DFT results

Mg$_3$WN$_4$ (Pmn2$_1$) / a search for surface states (r²SCAN) (remark: may differ on a face or cut of like energy) / calculated energy depth to which empty surface states extend into the bandgap 0.74 eV / calculated energy by which filled surface states extend into the bandgap 0.36 eV / calculated portion of the bandgap spanned by surface states 1.10 eV
scheelite-type LuVO$_4$ (I4$_1$/a) / a search for surface states (r²SCAN) / calculated energy depth to which empty surface states extend into the bandgap 0.01 eV / calculated energy by which filled surface states extend into the bandgap 0.00 eV / calculated portion of the bandgap spanned by surface states 0.01 eV
AgSbS (Pnma) / a search for surface states (r²SCAN+rVV10) (remark: may differ on a face or cut of like energy; a narrow gap among heavy atoms, without spin-orbit coupling) / calculated energy depth to which empty surface states extend into the bandgap 0.00 eV / calculated energy by which filled surface states extend into the bandgap 0.00 eV / calculated portion of the bandgap spanned by surface states 0.00 eV
corundum-type Mg$_4$Ta$_2$O$_9$ / a search for surface states (r²SCAN) (remark: may differ on a face or cut of like energy) / calculated energy depth to which empty surface states extend into the bandgap 0.01 eV / calculated energy by which filled surface states extend into the bandgap 0.02 eV / calculated portion of the bandgap spanned by surface states 0.03 eV
Cu$_3$GeP$_7$ (P2$_1$/m) / a search for surface states (r²SCAN) / calculated energy depth to which empty surface states extend into the bandgap 0.00 eV / calculated energy by which filled surface states extend into the bandgap 0.12 eV / calculated portion of the bandgap spanned by surface states 0.12 eV
Cu$_2$CdSnTe$_3$Se (Cm) / a search for surface states (r²SCAN+rVV10) (remark: a narrow gap among heavy atoms, without spin-orbit coupling) / calculated energy depth to which empty surface states extend into the bandgap 0.00 eV / calculated energy by which filled surface states extend into the bandgap 0.00 eV / calculated portion of the bandgap spanned by surface states 0.00 eV
AgAl$_3$As$_2$Te$_2$ (P$\bar{4}$m2) / a search for surface states (r²SCAN) / calculated energy depth to which empty surface states extend into the bandgap 0.00 eV / calculated energy by which filled surface states extend into the bandgap 0.00 eV / calculated portion of the bandgap spanned by surface states 0.00 eV
orthorhombic BeSiN$_2$ (Pna2$_1$) / a search for surface states (r²SCAN) (remark: may differ on a face or cut of like energy) / calculated energy depth to which empty surface states extend into the bandgap 1.18 eV / calculated energy by which filled surface states extend into the bandgap 0.44 eV / calculated portion of the bandgap spanned by surface states 1.61 eV
alpha-La$_2$S$_3$ / a search for surface states (r²SCAN+rVV10) / calculated energy depth to which empty surface states extend into the bandgap 0.00 eV / calculated energy by which filled surface states extend into the bandgap 0.00 eV / calculated portion of the bandgap spanned by surface states 0.00 eV
Ag$_2$HgGeTe$_3$S (Cm) / a search for surface states (r²SCAN) (remark: a narrow gap among heavy atoms, without spin-orbit coupling) / calculated energy depth to which empty surface states extend into the bandgap 0.00 eV / calculated energy by which filled surface states extend into the bandgap 0.00 eV / calculated portion of the bandgap spanned by surface states 0.00 eV
SrMg$_2$Sb$_2$ (P$\bar{3}$m1) / a search for surface states (r²SCAN) / calculated energy depth to which empty surface states extend into the bandgap 0.00 eV / calculated energy by which filled surface states extend into the bandgap 0.00 eV / calculated portion of the bandgap spanned by surface states 0.00 eV
CaV2O6 (C2/m) / a search for surface states (r²SCAN) / calculated energy depth to which empty surface states extend into the bandgap 0.08 eV / calculated energy by which filled surface states extend into the bandgap 0.40 eV / calculated portion of the bandgap spanned by surface states 0.48 eV
AgNO$_3$ (R$\bar{3}$c) / a search for surface states (r²SCAN) (remark: may differ on a face or cut of like energy) / calculated energy depth to which empty surface states extend into the bandgap 0.00 eV / calculated energy by which filled surface states extend into the bandgap 0.06 eV / calculated portion of the bandgap spanned by surface states 0.06 eV
Pb$_2$TeS (R$\bar{3}$m) / a search for surface states (r²SCAN+rVV10) / calculated energy depth to which empty surface states extend into the bandgap 0.00 eV / calculated energy by which filled surface states extend into the bandgap 0.00 eV / calculated portion of the bandgap spanned by surface states 0.00 eV
chalcopyrite ZnSiP$_2$ (I$\bar{4}$2d) / a search for surface states (r²SCAN+rVV10) (remark: may differ on a face or cut of like energy) / calculated energy depth to which empty surface states extend into the bandgap 0.52 eV / calculated energy by which filled surface states extend into the bandgap 0.00 eV / calculated portion of the bandgap spanned by surface states 0.52 eV
Ca$_2$Ta$_2$O$_7$ (Fd$\bar{3}$m) / a search for surface states (r²SCAN) (remark: a learned potential puts a cut that couldn't be used 0.17 J/m² lower) / calculated energy depth to which empty surface states extend into the bandgap 2.07 eV / calculated energy by which filled surface states extend into the bandgap 0.03 eV / calculated portion of the bandgap spanned by surface states 2.10 eV
Cd$_4$Te$_3$Se (P$\bar{4}$3m) / a search for surface states (r²SCAN+rVV10) / calculated energy depth to which empty surface states extend into the bandgap 0.00 eV / calculated energy by which filled surface states extend into the bandgap 0.01 eV / calculated portion of the bandgap spanned by surface states 0.01 eV
Pb2MgWO6 (Fm-3m) / a search for surface states (r²SCAN) (remark: may differ on a face or cut of like energy; the crystal distorts in a learned potential) / calculated energy depth to which empty surface states extend into the bandgap 0.00 eV / calculated energy by which filled surface states extend into the bandgap 0.00 eV / calculated portion of the bandgap spanned by surface states 0.00 eV
AgZnInSe$_3$ (Cm) / a search for surface states (r²SCAN) (remark: may differ on a face or cut of like energy) / calculated energy depth to which empty surface states extend into the bandgap 0.00 eV / calculated energy by which filled surface states extend into the bandgap 0.00 eV / calculated portion of the bandgap spanned by surface states 0.00 eV
PbBi12O20 (I23) / a search for surface states (r²SCAN) (remark: may differ on a face or cut of like energy) / calculated energy depth to which empty surface states extend into the bandgap 0.00 eV / calculated energy by which filled surface states extend into the bandgap 0.21 eV / calculated portion of the bandgap spanned by surface states 0.21 eV
cubic perovskite LaAlO$_3$ / a search for surface states (r²SCAN) (remark: may differ on a face or cut of like energy; the crystal distorts in a learned potential) / calculated energy depth to which empty surface states extend into the bandgap 0.00 eV / calculated energy by which filled surface states extend into the bandgap 0.19 eV / calculated portion of the bandgap spanned by surface states 0.19 eV
MgCd4Te5 (I-4m2) / a search for surface states (r²SCAN+rVV10) (remark: may differ on a face or cut of like energy) / calculated energy depth to which empty surface states extend into the bandgap 0.00 eV / calculated energy by which filled surface states extend into the bandgap 0.01 eV / calculated portion of the bandgap spanned by surface states 0.01 eV
AgAsO$_3$ (R$\bar{3}$) / a search for surface states (r²SCAN) (remark: may differ on a face or cut of like energy) / calculated energy depth to which empty surface states extend into the bandgap 0.00 eV / calculated energy by which filled surface states extend into the bandgap 0.00 eV / calculated portion of the bandgap spanned by surface states 0.00 eV
Ag3PSe4 (Pmn21) / a search for surface states (r²SCAN+rVV10) / calculated energy depth to which empty surface states extend into the bandgap 0.00 eV / calculated energy by which filled surface states extend into the bandgap 0.09 eV / calculated portion of the bandgap spanned by surface states 0.09 eV